* W(110) (clean surface), C atom (bonded to 2 H, N and C; one of 3 alike) of intact adsorbed NEt3, coverage 0.88 × 10¹⁴ cm⁻²: r²SCAN+rVV10 minimum C–H bond length 1.09 angstrom, length of the longest carbon–hydrogen bond 1.11 angstrom, d(C–N) 1.50 angstrom, d(C–C) 1.52 angstrom, perpendicular height above the outermost heavy atom of the adsorbate-free substrate 3.0 angstrom
* bare m-HfO2(001) surface, C atom (bonded to 3 H and N; one of 6 alike) of intact adsorbed HfCp(NMe2)3, coverage 0.95 × 10¹⁴ cm⁻²: r²SCAN+rVV10 (remark: the surface is metastable, as it has a lower form; partly dissociated, with a bond stretched by over 18%; a bond of the surface opens) minimum C–H bond length 1.08 angstrom, length of the longest carbon–hydrogen bond 1.10 angstrom, d(C–N) 1.46 angstrom, perpendicular height above the outermost heavy atom of the adsorbate-free substrate 4.5 angstrom
* NiSi(010) (clean surface, Pnma indexing, b = shortest axis), C atom (bonded to 3 H and Al) of intact adsorbed AlMe2(OiPr), coverage 0.44 × 10¹⁴ cm⁻²: r²SCAN+rVV10 (remark: the thin slab distorts; the surface is metastable, as it has a lower form; at best metastable, as a reacted form is lower) minimum C–H bond length 1.09 angstrom, length of the longest carbon–hydrogen bond 1.10 angstrom, d(C–Al) 1.95 angstrom, perpendicular height above the outermost heavy atom of the adsorbate-free substrate 3.4 angstrom
* bare θ-TaN(0001), ending in Ta, C atom (in C2H6N; bonded to 3 H and N, and to Ta of the surface; one of 2 alike) of reacted SiMe2(NMe2)2 (split into C4H12NSi (on Ta) and C2H6N (on Ta)), coverage 1.12 × 10¹⁴ cm⁻²: r²SCAN+rVV10 (remark: the surface is metastable, as it has a lower form; other products may be lower) minimum C–H bond length 1.09 angstrom, length of the longest carbon–hydrogen bond 1.14 angstrom, d(C–N) 1.48 angstrom, distance from adsorbate C to the bonded surface Ta atom 2.51 angstrom, perpendicular height above the outermost heavy atom of the adsorbate-free substrate 2.5 angstrom
* bare Mo(110), C atom (in C2H6NSi; bonded to 3 H and N; one of 2 alike) of reacted SiH3(NMe2) (split into C2H6NSi (on Mo) and 3 × H (on Mo)), coverage 0.89 per nm²: r²SCAN+rVV10 (remark: other products may be lower) minimum C–H bond length 1.09 angstrom, length of the longest carbon–hydrogen bond 1.10 angstrom, d(C–N) 1.45 angstrom, perpendicular height above the outermost heavy atom of the adsorbate-free substrate 4.3 angstrom
* clean (10-10)-oriented AlN surface, C atom (in C9H24HfN3; bonded to 3 H and N; C-N 1.45 Å; one of 2 alike) of reacted Hf(NEtMe)4 (split into C9H24HfN3 (on Al and N) and C3H8N (on Al)), coverage 0.59 × 10¹⁴ cm⁻²: r²SCAN+rVV10 (remark: other products may be lower) minimum C–H bond length 1.09 angstrom, length of the longest carbon–hydrogen bond 1.10 angstrom, perpendicular height above the outermost heavy atom of the adsorbate-free substrate 4.9 angstrom
* Cu(111) (clean surface), C atom (in C8H24N4Ta; bonded to 3 H and N; one of 8 alike) of the adsorbed product of the step Ta(NMe2)5 → Ta(NMe2)4* + NMe2*, coverage 1.14 × 10¹⁴ cm⁻²: r²SCAN+rVV10 (remark: the product may have lower forms) minimum C–H bond length 1.09 angstrom, length of the longest carbon–hydrogen bond 1.10 angstrom, d(C–N) 1.45 angstrom, perpendicular height above the outermost heavy atom of the adsorbate-free substrate 3.4 angstrom
* dried amorphous SiO2 substrate with exposed, strained silicon sites and 1.4 × 10¹⁴ free OH groups per cm², C atom (bonded to 3 H and N; one of 6 alike) of intact adsorbed SiH(NMe2)3, coverage 0.69 × 10¹⁴ cm⁻²: r²SCAN+rVV10 (remark: one small patch, and a learned potential made the glass; the surface is metastable, as it has a lower form; at best metastable, as a reacted form is lower) minimum C–H bond length 1.09 angstrom, length of the longest carbon–hydrogen bond 1.10 angstrom, d(C–N) 1.45 angstrom, perpendicular height above the outermost heavy atom of the adsorbate-free substrate 2.7 angstrom